Computed values

compound	system	theory	remark	equilibrium defect charge at EF − EV = 0, referenced to the 4H-SiC valence band [e]	stable charge state for EF at the 4H-SiC conduction band minimum [e]
a C dangling bond (backed by three Si, a C adatom over a second-layer C) with added OH near the interface of SiO2 on the polar faces of 4H-SiC	0.4 Å into the amorphous SiO2 from interface 1, the Si face, (0001), of 4H-SiC against SiO2	HISS	one site in one model; shallow levels aren't counted; a lower structure may be missing; the defect moves or rebonds away from this site; its depth differs with its charge	2	0.00